Within transition-state theory on optB88-vdW//r2SCAN+rVV10, the reaction iPrOH → OiPr* + H* (by O-H scission, opening one of the surface's Si-N bonds; iPrOH = isopropanol) on amorphous Si₃N₄ with 4.3×10¹⁴ cm⁻² NH₂ and 4.3×10¹⁴ cm⁻² NH (in-plane cell area 1.16 nm², pressure of the gas 10 Pa) (remark: r2SCAN+rVV10 missed its lab check on sticking probabilities; its edge-sharing tetrahedra may be unusually reactive; one patch of a glass that a learned potential made; the slab has a lower form) is found to have an Arrhenius activation energy of the surface reaction starting from the adsorbed state at 250 °C of 1.24 eV, a common logarithm of the forward reaction rate coefficient (per second, from the adsorbed state) at 250 °C of -0.2, a base-10 logarithm of the reverse rate coefficient in s⁻¹ at 250 °C of -2.0 and a lg(rf / s⁻¹) per site, reverse reaction excluded, T = 250 °C of -4.5.
Within hybrid DFT (HSE06), vanadium substituting for silicon in alpha-quartz O₂Si (charge -1, spin 1, about C2 symmetry, nucleus: O with 1 Si at 1.58 Å and 1 V at 1.86 Å, 1.86 Å from the atom with the most spin, mean of 4 alike) is found to have a PAW-sphere p spin population of the atom of 0.011 electrons.
An O atom (neighbours Zn at 2.04 Å (which has 4 O), Zn at 2.09 Å (4 O), Zn at 2.09 Å (4 O), In at 2.18 Å (5 O); 2.44 Å from the defect) at interstitial H (charge 0; as H on metal; nearest metals Zn at 1.7 Å, In at 2.2 Å, Zn at 2.5 Å, Ga at 2.8 Å and In at 3.1 Å) in amorphous InGaZnO4 of low density (5.24 g/cm³) was studied in DFT (r2SCAN) (remark: a learned potential made the glass; the structure isn't a minimum in HSE06; this form is never the stable one in HSE06), where its isotropic hyperfine interaction constant of the ¹⁷O nucleus equals -41.2 MHz, its smallest-magnitude principal value of the ¹⁷O hyperfine tensor equals -16.4 MHz, its ¹⁷O hyperfine tensor eigenvalue of second-largest magnitude equals -16.7 MHz and its ¹⁷O hyperfine principal value (largest in magnitude) equals -90.7 MHz.
Within r2SCAN-D4/SMD//B3LYP-D4, the aqueous scission of the scandium–oxygen bond in Sc(OH)₂(H₂O)-OSc(OH)₂(H₂O) (a molecular model for Sc₂O₃) by HF in the presence of H₃O⁺ (explicit solvation by 3 extra waters, 1 molar etchant in preassociated form, bond from metal to entering group formed first) (remark: this method missed its lab check; includes the metal's uptake of water; the metal may hold too few waters; forms with a further bridge, which can be much lower, were left out) is found to have a free energy of the pre-reaction complex with respect to the isolated reactants at 25 °C of -139.2 kJ mol⁻¹, a Gibbs free energy change at 25 °C from the separated reactants to transition state 1 (Sc-F bond-forming step) of -100.7 kJ mol⁻¹, a ΔG of the intermediate vs. separated reactants (bond intact, new ligand other than H2O on the metal, 25 °C) of -172.7 kJ mol⁻¹, a Gibbs energy at 25 °C of the second transition state, where the scandium–oxygen bond breaks, referenced to infinitely separated reactants of -122.0 kJ mol⁻¹ and a Gibbs free energy of the product complex relative to the separated reactants at 25 °C of -134.5 kJ mol⁻¹.
A C atom (in CH3; bonded to 3 H, and to Si of the surface) of reacted ZnMe2 (split into CH3Zn (on Si) and CH3 (on Si)) on Si(100)-(2×1) with two H atoms per dimer, one at each end (areal coverage of 0.85 per square nanometer) was studied in r2SCAN ΔSCF on r2SCAN+rVV10 geometries (remark: not checked against measurements; other products may be lower), where its core-level C 1s binding-energy shift (relative to C bonded to 3 H and Zn in gaseous ZnMe2) equals -0.55 eV, its initial-state part of the C 1s shift (relative to C bonded to 3 H and Zn in gaseous ZnMe2) equals 1.29 eV and its final-state (screening) part of the C 1s shift (relative to C bonded to 3 H and Zn in gaseous ZnMe2) equals -1.84 eV.
Within ωB97M-V/SMD//B3LYP-D4, the third TS of the aqueous Si(OH)₂F-OSiH₃ + H₂SO₄ reaction (Si-O bond-breaking pathway, cluster model of SiO₂) (3 further explicit waters, etchant at 1 mol/L, its parts already together, associative path; at this point: Si-O breaks) is found to have a WBI(Si–O_leaving) of 0.22, a net atomic charge of the silicon centre from intrinsic atomic orbitals of 1.96 e and a leaving O atom charge (IAO) of -0.86 e.
Br₄Hf (C2/c, no. 15) was studied in optB88-vdW//rev-vdW-DF2 (remark: not checked against measurements; has imaginary modes), where its ΔfG at T = 200 °C, harmonic, referenced to Hf(s) + Br₂(g) at p(Br₂) = 1 bar equals -1.416 eV/atom, its ΔfG at T = 300 °C, harmonic, referenced to Hf(s) + Br₂(g) at p(Br₂) = 1 bar equals -1.356 eV/atom and its ΔfG at T = 400 °C, harmonic, referenced to Hf(s) + Br₂(g) at p(Br₂) = 1 bar equals -1.296 eV/atom.
Within r2SCAN+rVV10, pseudomorphic Zn/Al(111) is found to have an ε = (a∥ − a0)/a0, with a0 from the film's own hcp (0001) of 8.7 % and a biaxial strain ε vs. fcc (111) at equal volume per atom (tensile > 0) of 3.7 %.
Within r2SCAN+rVV10, SiH2Me2 adsorbed on bare Cu(111) (1.14 intact molecules per nm²) (remark: this method missed its lab check) is found to have an adsorption energy, negative when adsorption is favourable of -0.78 eV.
Within RPBE, the hop of a single Pt impurity into an adjacent Ir vacancy in Ir (Fm3̄m, no. 225) (jump vector (0, 0.5, 0.5) in fractional coordinates, jump length 2.72 Å) (remark: not checked against measurements) is found to have a migration energy Em of 1.80 eV.
Within optB88-vdW//rev-vdW-DF2, the reaction Ta((CH3)3CN)(N(CH3)2)3* → Ta(CH3C(CH2)(CH3)N)(N(CH3)2)3* + H* on Si-terminated TaSi2(10-12) (remark: this method puts whole depositions too far uphill) is found to have an energy change of the surface reaction, each species adsorbed on its own of -0.23 eV.
the HCOO adsorbate on the Mo(110) slab with a pre-existing adlayer of 2.3 Cp rings/nm² (periodic surface cell of 1.75 square nanometres) was studied in optB88-vdW//rev-vdW-DF2 (remark: the same calculation in rev-vdW-DF2 missed its lab check on clean surfaces), where its formation energy relative to H₂O(g), CH₄(g) and H₂(g) equals -0.37 eV.
the aqueous conversion of [Ti(C2H3O2)(OH)3(H2O)] (distorted octahedral, singlet, ligand bound by 2 carboxyl O) to [Ti(C2H3O2)(OH)3] (trigonal bipyramidal, singlet, ligand bound by 2 carboxyl O) (balanced by liquid water; ligand, in any protonation state: acetate) was studied in PBE0-D3(BJ)/SMD//B3LYP-D4 with no outer waters (remark: not checked against measurements), where its standard Gibbs free energy change at 25 °C equals -0.2 kJ mol⁻¹.
BNi₂ (I4/mcm, no. 140) was studied in RPBE//rev-vdW-DF2 (remark: not checked against measurements), where its formation energy from the elements equals -0.27 eV/atom. When it is measured, the formation enthalpy is -63.8 kJ/mol, or -0.22 eV/atom (tetragonal, 298 K).
Within DFT (r2SCAN), wz-AlN with a cation-site B concentration of 4.17% ((0001) film, equibiaxial strain -3%, one SQS realization (Al₄₆B₂N₄₈), single polarization domain) (remark: the same calculation in r2SCAN+rVV10 missed its lab check) is found to have a d33,f (clamped film, out-of-plane) of 1.85 pm/V.
the gas-phase reaction AlCl2(OiPr) → AlCl(OiPr) + Cl was studied in CCSD(T)//PBE0-D3(BJ) (remark: not checked against measurements), where its reaction enthalpy for bond cleavage at 298 K equals 486.5 kJ mol⁻¹.
the gas-phase oxidative addition Pt(CH3)2(cod) + HCl → PtH(CH3)2(cod)Cl (cod: 1,5-cyclooctadiene) was studied in ωB97X-D3(BJ), where its Hirshfeld charge of Pt in the first reactant equals 0.36 e, its Cl–H bond length (reacting bond, second reactant) equals 1.28 Å, its MBO(Cl–H) for the reacting bond in the second reactant equals 0.99 and its Hirshfeld charge of the chlorine atom in the second reactant equals -0.13 e.
Within rev-vdW-DF2, the sublimation 1/2 Ga2(OSiMe3)2Cl4(s) → GaC3Cl2H9OSi(g) (molecular crystal, space group P21/c, Z = 2 in the primitive cell, hypothetical structure based on the Al analogue) (remark: this method missed its lab check on differences between like compounds) is found to have a ΔE_ZPE (gas minus crystal) of -4.2 kJ mol⁻¹.
An In atom (with a share of the trapped electrons; neighbours O at 2.10, 2.21 and 2.23 Å; nearest metal Zn at 2.60 Å; 4.26 Å from the defect) at interstitial H (charge -1; as a hydroxyl; nearest metals Zn at 2.3 Å, Zn at 2.3 Å, Zn at 2.6 Å, Zn at 2.7 Å and Zn at 2.9 Å) in non-crystalline In-Zn oxide of metal composition In:Zn = 1:5 was studied in DFT (r2SCAN) (remark: a learned potential made the glass; it may ionize in a larger cell; metals trap two of the electrons, and in HSE06 such forms are almost never as stable as charge +1), where its additional s electron count in the atom's sphere compared with its defect-free value equals 0.19.
Substitutional Ge on the Si site at the (4,1) stacking fault on the (0001) plane in CSi (P6₃mc, no. 186) (4H polytype, Zhdanov stacking sequence running towards the silicon face, in the 0 charge state) was studied in r2SCAN (VASP) (remark: not checked against measurements), where its stacking-fault segregation energy (site closest to the fault plane, bulk h-site reference, negative if favorable) equals 0.020 eV and its segregation energy at the most stable site near the fault (relative to the bulk hexagonal site, negative if bound) equals 0.001 eV.
Within optB88-vdW on rev-vdW-DF2 geometries, an ordered monolayer of the phosphonic acid C4H11O3P (R-PO(OH)2 → RPO3H* + ½ H2, R = butyl) on bare Ru(0001) (3.17 molecules per nm², 1 per cell) (remark: this kind of calculation missed its lab check; such changes were mostly too negative; noisy by about 0.05 eV) is found to have a ΔΦ of -2.09 eV.
Within RPBE-D3//r2SCAN+rVV10, atomic F adsorbed on bare rutile GeO₂(110) (surface concentration 0.93E14 cm-2) (remark: not checked against measurements; a self-trapped state could be lower; the gap nearly closes, so it's sensitive to the cell and method; depends on the slab's thickness) is found to have an adsorption energy, negative when adsorption is favourable of -2.35 eV and an E(adsorbate/surface) − E(surface) − ½E(F₂) of -1.37 eV.
Within rev-vdW-DF2, HCl adsorbed on Rh(111) precovered with 7.0 Cl per nm² (1.01 nm² cell) (remark: this method missed its lab check on clean surfaces; it binds differently on the clean surface) is found to have a shift in adsorption energy vs. the clean surface (positive if weaker) of 0.09 eV.
Within r2SCAN+rVV10, Co(0001)-supported Cu5 cluster (unreacted with the surface) (remark: this method missed its lab check) is found to have an energy of the heaped or upright form less the flat-lying form of 0.65 eV.
Within r2SCAN + transition-state theory with r2SCAN vibrations, SiTa₂ (I4/mcm, no. 140) (0.2 at.% Ta-rich) (remark: this method missed its lab check on diffusion in compounds; a lower path may exist) is found to have an activation energy for net-transport (non-tracer) diffusion of Si in the basal plane at 300 °C of 5.72 eV, a common logarithm of the basal-plane net-transport diffusivity (not the tracer value) of silicon in cm²/s at 100 °C of -77.3, a common logarithm of the basal-plane net-transport diffusivity (not the tracer value) of silicon in cm²/s at 300 °C of -50.2, a common logarithm of the basal-plane net-transport diffusivity (not the tracer value) of silicon in cm²/s at 400 °C of -42.8, a frequency factor D0 for net silicon transport perpendicular to the c axis (not tracer diffusion) of 1 cm²/s and an activation volume for net-transport (non-tracer) diffusion of Si in the basal plane of 1.10 atomic volumes.
Chlorine substituting for oxygen adjacent to lithium substituting for gallium (ClO–LiGa) in β-Ga₂O₃ (C2/m, no. 12) (most stable geometry for each charge state) was studied in DD-r2SCAN (remark: not checked against measurements), where its relaxation volume at charge +1, Fermi level at the top of the valence band equals 10.6 Å3 and its relaxation volume in charge state +1 with the Fermi level at the conduction band minimum equals 17.8 Å3.
Within rev-vdW-DF2, S/Al(111) (S at 2.0 at./nm², strongest binding site) is found to have a frequency ν of the softest of the three localized S modes with the host held fixed of 195 cm-1, a median of the three sulfur vibration frequencies in the rigid-lattice approximation of 201 cm-1 and a highest of the three S normal-mode frequencies in a rigid host of 283 cm-1.
the reaction Ni(iPr-dad)2* → Ni(CH3CH(CH3)NCHCNCH(CH3)CH3)(iPr-dad)* + H* on Si-terminated NiSi2(111) (iPr-dad: 1,4-diisopropyl-1,4-diazabutadiene) was studied in optB88-vdW//rev-vdW-DF2 (remark: the same calculation in rev-vdW-DF2 missed its lab check), where its transition-state energy relative to the adsorbed reactant equals 1.31 eV and its energy of the activated complex relative to the reactant in the gas phase equals -0.18 eV.
Within r2SCAN-D4/SMD//B3LYP-D4 with no outer waters, the aqueous conversion of [Ru(C2H7NO)2(H2O)2]³⁺ (octahedral, doublet, ligand bound by 2 alcohol OH and 2 amine N, protonated at coordinated alcohol O ×2) to [Ru(C2H6NO)(C2H8NO)(H2O)3]³⁺ (octahedral, doublet, ligand bound by 1 alcohol O, 1 alcohol OH and 1 amine N, protonated at amine N and coordinated alcohol O) (balanced by liquid water; ligand, in any protonation state: ethanolamine) (remark: not checked against measurements) is found to have a standard Gibbs free energy change at 25 °C of 4.2 kJ mol⁻¹.
AlMe2(OiPr) adsorbed on Si0.5Ge0.5(100), with OH on each dimer's Si and H on its Ge, on alternate sides of the row (coverage 0.82 per nm², reacted: AlC5H14O2 (with OH from the surface, on Si)) was studied in ωB97M-V//r2SCAN+rVV10 (remark: not checked against measurements; one random arrangement of the alloy; counts from the monomer, though the vapour can be largely dimers; other products may be lower), where its adsorption energy with surface reaction, referenced to the gas-phase molecule (exothermic negative) equals -1.68 eV.
Within DFT (r2SCAN), an In atom (bonded to 4 O; to 5 O without the defect; 2.88 Å from the defect) at interstitial H (charge -1; as a hydroxyl; nearest metals Zn at 2.4 Å, Zn at 2.5 Å, In at 2.5 Å, In at 2.9 Å and In at 3.3 Å) in amorphous indium gallium zinc oxide with an atomic ratio of In:Ga:Zn = 5:1:3 (remark: not checked against measurements; a learned potential made the glass; it may ionize in a larger cell; metals trap two of the electrons, and in HSE06 such forms are almost never as stable as charge +1; includes a lasting rearrangement of the glass; without the cell's charged background, about 0.2 eV higher per unit of positive charge; with the core hole its sign may differ) is found to have an In 1s binding energy shift in the initial-state approximation, relative to the In mean in the pristine film of 0.05 eV and an initial-state In 1s core-level binding energy shift relative to the same atom in the defect-free structure of -0.34 eV.
Within r2SCAN+rVV10//rev-vdW-DF2, the reaction Ti(N(CH3)2)Cl* → TiCl* + N(CH3)2* on Si-terminated C54-TiSi2(111) (remark: the same calculation in rev-vdW-DF2 missed its lab check) is found to have a transition-state energy relative to the adsorbed reactant of 0.20 eV.